| crystal | space group | system | functional | remark | result |
|---|---|---|---|---|---|
| Au3Cu5O4 (gold copper oxide) | C2, No. 5 | - | DFT-r2SCAN | - | electron effective mass m* 1.14 m_e |
| GeSn2N4 | I-42d, No. 122 | under 4 GPa pressure | r2SCAN+rVV10 | - | lowest Γ-point phonon frequency excluding acoustic modes (imaginary reported as negative) 93.06 cm⁻¹ |
| ZrTaNbN3 (zirconium tantalum niobium nitride) | Imm2, No. 44 | -0.5% strain applied along the [100] axis | PET-OMat-S (machine-learned potential) | - | strain energy 0.245 meV/atom; uniaxial stress (+ tensile, − compressive) -1.327 GPa |
| LiGaC (lithium gallium carbide) | P63/mmc, No. 194 | - | PBEsol+D3(BJ) | doubtful: it includes the strain energy of another functional's geometry | formation energy from the elements 0.2 eV/atom |
| Fe4STe3 | Amm2 | - | PW91 | - | calculated VBM–CBM gap 0.0 eV |
| Ti3MoN2 | Imm2 | - | LDA+SOC | - | N(E) within ~0.2 eV of EF 0.723 states/eV per atom |
| Al2AsSb | R3m | - | PBE+D3(BJ) | - | lowest Γ-point phonon frequency excluding acoustic modes (imaginary reported as negative) 58.50 cm⁻¹ |
| ordered SnS1.5Te0.5 | P3m1, No. 156 | - | PBE+D3(BJ) | - | formation energy from the elements -0.4 eV/atom |